Q: What does HSE12 give for In2Al2PSb3 [Cmm2]?
A: The calculated energy band gap is 1.10 eV.

Task: estimate the DFT (PBEsol) result for ZnWN2 [P63/mmc, hexagonal].
Answer: calculated energy band gap 0.24 eV

Task: estimate the TASK result for KInSe [Cmcm].
Answer: calculated energy band gap 0.59 eV

Task: estimate the evGW0@r2SCAN result for Sn2Ge6SeS3Te4 [Pm, monoclinic] (remark: doubtful: the k-points may have missed a band edge, or a crossing of bands).
Answer: calculated energy band gap 0.28 eV